Simulation summary

compound	space group	case	theory	remark	result
Ge11Si3	P1	point defect In_Ge (site 6 of 11), substituted fraction x = 1/22	r2SCAN+rVV10	doubtful	energy of substitution 0.65 eV
FeBr3	R-3	two-dimensional structure, layer number N = 1	LDA	-	maximum spin magnetic moment on a single atom 3.656 μB